Calculated properties

[r2SCAN+U] Ag2CoCrO4 in P-3m1: lead of parallel spins with both orders on one structure = -29.0 meV per magnetic atom, change of the lead of parallel spins for each 1% more volume = 4.51 meV per magnetic atom, excess volume of parallel spins over the opposed order = 0.46 %, size of the moments with parallel spins over that in the opposed order = 1.02, share of the antiparallel order's lead that 1% more volume takes away = 15.6 %, lead of the antiparallel order, with both orders on one structure = 29 meV per magnetic atom
[r²SCAN] NaLiCu2O4 in Cm: magnetic moment = 0.00 μB per atom